DFT results

HSE06 run on HfZrO4 [Pc], Mg on Hf's site, net spin 1 μB at charge +1 and 0 μB at charge 0, in a metastable form at charge 0 (remark: the same atoms are lower as another defect; such energies were too low in their lab check) finished: Eem for electron capture at q = +1 (vertical, if radiative) = 3.30 eV
RPBE ΔSCF on r2SCAN+rVV10 geometries run on bare Ir(111) surface, surface Ir atom (bonded to H and 9 Ir; 0.1 Å above the adsorbate-free surface's top heavy atom) beside reacted HBr (split into Br (on Ir) and H (on Ir)), adsorption density 0.98 nm⁻² (remark: other products may be lower) finished: Ir 4f7/2 BE (vs. EF, one-point calibration to experiment) = 60.53 eV, Ir 4f7/2 core-level shift with respect to the substrate line = -0.28 eV